When S2Sn2SrTe (C2, no. 5) is calculated with MACE-MPA-0 (machine-learned potential) (remark: doubtful: the cell and its end members may not have kept one structure), the mixing energy relative to SrSn2Te3 and SrSn2S3 in the Immm structure is 21.77 meV atom⁻¹.